Computed values

## Mg3PdGa intermetallic (Pm)
r2SCAN results
PDOS(E_F) of palladium 4d orbitals per eV per atom of Pd: 0.11
PDOS(E_F) of gallium 4s orbitals per eV per atom of Ga: 0.076
PDOS(E_F) of gallium 4p orbitals per eV per atom of Ga: 0.34

## FeRu3 intermetallic (Pmm2)
r2SCAN results
DOS(E_F): 0.77 per eV per atom

## LuFe6Sn6 (P6/mmm)
r2SCAN results
resistivity–mean free path product along the worst axis: 27.9 ×10⁻¹⁶ Ω m²

## RbGeCl2F (P2_1/m)
r²SCAN+rVV10 results
nearest-neighbour bond length d(Ge–F): 1.81 angstrom
nearest-neighbour bond length d(Ge–Cl): 2.36 angstrom
nearest-neighbour bond length d(Rb–F): 2.79 angstrom

## barium rhodium bismuth arsenide BaRhBiAs (P4/nmm)
r²SCAN+rVV10 results
hyperbolic window width: 0.67 eV
interband ε_2 averaged over 800–2500 nm: 14

## LaPtSnSi (P21/m)
r2SCAN results
DOS(E_F): 0.34 per eV per atom

## SrPbCdO2Cl2 (Cm)
r2SCAN results
zz component of the Cd electric-field-gradient tensor in its principal axis system: -29.3 ×10²¹ V/m²
η_Q(Cd): 0.07

## Zr2Rh intermetallic (I4/mcm)
r2SCAN results
formation energy per atom: -0.58 eV atom⁻¹

## Y2Pd2Cu3 intermetallic (C2/m)
r2SCAN results
PDOS(E_F) of yttrium 4d orbitals per eV per atom of Y: 0.82
PDOS(E_F) of palladium 4d orbitals per eV per atom of Pd: 0.14
PDOS(E_F) of copper 3d orbitals per eV per atom of Cu: 0.11

## Li2RhIn intermetallic (F-43m)
r2SCAN results
average Bader charge of Li: 0.85 e
average Bader charge of Rh: -1.45 e
average Bader charge of In: -0.24 e

## lithium barium copper fluoride Li4BaCu3F12 (Im-3)
r²SCAN+U results
η_Q(Cu): 0.06
Cu quadrupolar coupling magnitude: 87.0 MHz
maximum copper nuclear quadrupole resonance (NQR) frequency: 43.5 MHz
zz component of the F electric-field-gradient tensor in its principal axis system: 7.45 ×10²¹ V/m²
η_Q(F): 0.27

## titanium vanadium platinum nitride TiV2PtN (P4/mmm)
r2SCAN results
V quadrupolar coupling magnitude: 7.74 MHz
maximum vanadium nuclear quadrupole resonance (NQR) frequency: 1.66 MHz
zz component of the N electric-field-gradient tensor in its principal axis system: 0.43 ×10²¹ V/m²
η_Q(N): 0.66
N quadrupolar coupling magnitude: 0.214 MHz
maximum nitrogen nuclear quadrupole resonance (NQR) frequency: 0.196 MHz

## Mg6AuSn intermetallic (P4/mmm)
r2SCAN results
lightness in the CIE L*a*b* color space: 89
colour parameter a*: 0.00
CIE 1976 b* coordinate: -1
CIELAB chroma C*: 1

## GaMoO4F (P4/nmm)
r2SCAN results
zz component of the Ga electric-field-gradient tensor in its principal axis system: 6.61 ×10²¹ V/m²
η_Q(Ga): 0.00
Ga quadrupolar coupling magnitude: 27.3 MHz
maximum gallium nuclear quadrupole resonance (NQR) frequency: 13.7 MHz
zz component of the Mo electric-field-gradient tensor in its principal axis system: 8.07 ×10²¹ V/m²
η_Q(Mo): 0.00

## Hf3ZrAl8 intermetallic (P3m1)
r2SCAN results
reflectivity (450 nm): 55 %
reflectivity (550 nm): 55 %
reflectivity (633 nm): 55 %
reflectivity (650 nm): 55 %

## strontium silver lead bromide SrAg2PbBr6 (R-3)
r²SCAN+rVV10 results
zz component of the Pb electric-field-gradient tensor in its principal axis system: -3.88 ×10²¹ V/m²
η_Q(Pb): 0.00
zz component of the Br electric-field-gradient tensor in its principal axis system: 11.7 ×10²¹ V/m²
η_Q(Br): 0.26
Br quadrupolar coupling magnitude: 87.0 MHz
maximum bromine nuclear quadrupole resonance (NQR) frequency: 44.0 MHz

## Sr2PdPt (P4/mmm)
r2SCAN results
imaginary part of the interband dielectric function at 0.5 eV: 26
imaginary part of the interband dielectric function at 0.75 eV: 23
imaginary part of the interband dielectric function at 1 eV: 26
imaginary part of the interband dielectric function at 1.25 eV: 34
imaginary part of the interband dielectric function at 1.5 eV: 32
imaginary part of the interband dielectric function at 2 eV: 15

## TaVMoRu intermetallic (P4mm)
r2SCAN results
cell volume per atom: 15.1 Å³ per atom

## YAgIn6 intermetallic (Cmmm)
r2SCAN results
PDOS(E_F) of yttrium 4d orbitals per eV per atom of Y: 0.85
PDOS(E_F) of silver 4d orbitals per eV per atom of Ag: 0.052
PDOS(E_F) of indium 5s orbitals per eV per atom of In: 0.11
PDOS(E_F) of indium 5p orbitals per eV per atom of In: 0.36

## Ti5Bi intermetallic (Cmmm)
r2SCAN results
DOS(E_F): 0.84 per eV per atom

## lanthanum copper silicide La3Cu2Si4 (C2/m)
r2SCAN results
resistivity–mean free path product along the worst axis: 43.5 ×10⁻¹⁶ Ω m²

## sodium vanadium oxide NaV2O4 (Pmmn)
HSE06 results
calculated E_gap: 1.46 eV

## CaAu4ZnAl2 intermetallic (R-3m)
r2SCAN results
Zn quadrupolar coupling magnitude: 6.61 MHz
maximum zinc nuclear quadrupole resonance (NQR) frequency: 1.98 MHz
zz component of the Al electric-field-gradient tensor in its principal axis system: 1.58 ×10²¹ V/m²
η_Q(Al): 0.00
Al quadrupolar coupling magnitude: 5.62 MHz
maximum aluminum nuclear quadrupole resonance (NQR) frequency: 1.68 MHz

## barium indium germanide Ba2In3Ge (Cm)
r2SCAN results
formation energy per atom: -0.58 eV atom⁻¹